DFT results

Mg2RbAgF6 (P4/mmm), 1 + 1 superlattice by WC -> directional harmonic mean hole mass ⟨1/m_h*⟩⁻¹ 3.038 mₑ
wurtzite GaN (P63mc) by LDA -> directional harmonic mean hole mass ⟨1/m_h*⟩⁻¹ 0.381 mₑ [measured: hole mass 0.8 m_e (hexagonal, 300 K)]
ordered ZnTe0.25S0.25Se0.5 (P3m1), (1,1) superlattice by PBE+D3 -> directional harmonic mean hole mass ⟨1/m_h*⟩⁻¹ 0.250 mₑ
BaCaNCl (R3m) by PBE (remark: doubtful) -> directional harmonic mean hole mass ⟨1/m_h*⟩⁻¹ 4.891 mₑ
Zn3Mg3SSe5 (Cm), (1,1) superlattice by r²SCAN -> directional harmonic mean hole mass ⟨1/m_h*⟩⁻¹ 0.420 mₑ
ordered Cd0.25Mg0.25Zn0.5Se0.5S0.5 (Cmm2), (1,1) superlattice by GLLB-SC -> directional harmonic mean hole mass ⟨1/m_h*⟩⁻¹ 0.457 mₑ
Ba2F2BrCl (P4mm), (1,1) superlattice by PBEsol -> directional harmonic mean hole mass ⟨1/m_h*⟩⁻¹ 1.206 mₑ, maximum zone-centre phonon frequency ω_max of the modelled cell 273.2 cm^-1
ordered GeS0.5Te0.25Se0.25 (Pm), (3,3) superlattice by LDA (remark: doubtful) -> directional harmonic mean hole mass ⟨1/m_h*⟩⁻¹ 0.093 mₑ
HfZrCl8 (P2), 1 + 1 superlattice by r2SCAN+D3(BJ) (remark: doubtful) -> directional harmonic mean hole mass ⟨1/m_h*⟩⁻¹ 1.944 mₑ
InI (Cmcm) by PBE -> directional harmonic mean hole mass ⟨1/m_h*⟩⁻¹ 0.191 mₑ
ordered Ba0.5Sr0.5TiO3 (P4/mmm), (1,1) superlattice by GLLB-SC (remark: doubtful) -> directional harmonic mean hole mass ⟨1/m_h*⟩⁻¹ 1.329 mₑ
LaLuY2O6 (P3m1), 1 + 1 superlattice by PBE -> directional harmonic mean hole mass ⟨1/m_h*⟩⁻¹ 1.216 mₑ
ordered SiTe0.5S1.5 (C2) by GLLB-SC (remark: doubtful) -> directional harmonic mean hole mass ⟨1/m_h*⟩⁻¹ 2.106 mₑ
PtCs2C2 (P-3m1) by rSCAN (remark: doubtful) -> directional harmonic mean hole mass ⟨1/m_h*⟩⁻¹ 0.367 mₑ
BiNaTe2 (I4_1/amd) by PBEsol (remark: doubtful) -> directional harmonic mean hole mass ⟨1/m_h*⟩⁻¹ 0.665 mₑ
Na2TaNbO6 (R3) by r²SCAN (remark: doubtful) -> directional harmonic mean hole mass ⟨1/m_h*⟩⁻¹ 4.375 mₑ
ordered ZnS0.5Te0.5 (P3m1) by PBE+D3(BJ) (remark: doubtful: the gap is so narrow that the bands may be inverted) -> directional harmonic mean hole mass ⟨1/m_h*⟩⁻¹ 0.237 mₑ
ordered PbSnSTe0.5Se0.5 (Pm), (1,1) superlattice by optB88-vdW -> directional harmonic mean hole mass ⟨1/m_h*⟩⁻¹ 0.150 mₑ
PtSnS4 (C2/m) by PBEsol (remark: doubtful) -> directional harmonic mean hole mass ⟨1/m_h*⟩⁻¹ 0.500 mₑ
ordered W0.5Mo0.5SeTe (P3m1) by r2SCAN+rVV10 -> directional harmonic mean hole mass ⟨1/m_h*⟩⁻¹ 1.052 mₑ
MgGeAsP (I2_12_12_1), (1,1) superlattice by r²SCAN -> directional harmonic mean hole mass ⟨1/m_h*⟩⁻¹ 0.248 mₑ
ordered In0.5Ga0.5S0.25Se0.75 (P3m1) by PBE+D3(BJ) -> directional harmonic mean hole mass ⟨1/m_h*⟩⁻¹ 0.176 mₑ
TeO3 (R-3c) by r²SCAN -> directional harmonic mean hole mass ⟨1/m_h*⟩⁻¹ 2.682 mₑ
Ga2InP3 (P3m1) by PBEsol -> directional harmonic mean hole mass ⟨1/m_h*⟩⁻¹ 0.195 mₑ